First-principles data

formula & symmetry & functional & result \\
\hline
ordered Ca$_{2}$Al$_{0.5}$Ga$_{1.5}$O$_{5}$ & C2, monoclinic & DFT (r2SCAN) & average distance from Ga to its 4 nearest neighbors 1.890 Å; average distance from Al to its 4 nearest neighbors 1.884 Å \\
ordered Al$_{0.75}$Ga$_{0.25}$Te$_{0.25}$Se$_{0.25}$S$_{0.5}$ & Cm, monoclinic & r2SCAN+D3(BJ) & average distance from Ga to its 4 nearest neighbors 2.534 Å; average distance from Al to its 4 nearest neighbors 2.430 Å \\
GaS & C2/m & r2SCAN+D3(BJ) & average distance from Ga to its 4 nearest neighbors 2.356 Å \\
ordered YNiAl$_{1.5}$Ga$_{0.5}$ & Cm, monoclinic & DFT (r2SCAN) & average distance from Ga to its 4 nearest neighbors 2.522 Å; average distance from Al to its 4 nearest neighbors 2.503 Å \\
Al3GaS4Se2 & Cm & DFT (r2SCAN) & average distance from Ga to its 4 nearest neighbors 2.333 Å; average distance from Al to its 4 nearest neighbors 2.305 Å \\
Al2 As1 Ga4 Sb5 & C2, monoclinic & hybrid DFT (HSE06) & average distance from Ga to its 4 nearest neighbors 2.633 Å \\
ordered In$_{0.25}$Al$_{0.625}$Ga$_{0.125}$P$_{0.75}$Sb$_{0.25}$ & Cm, monoclinic & DFT (r2SCAN) & average distance from Ga to its 4 nearest neighbors 2.503 Å; average distance from Al to its 4 nearest neighbors 2.480 Å \\
Ag3Zn6GaB2O12 & I222 & DFT (r2SCAN) & average distance from Ga to its 4 nearest neighbors 1.844 Å \\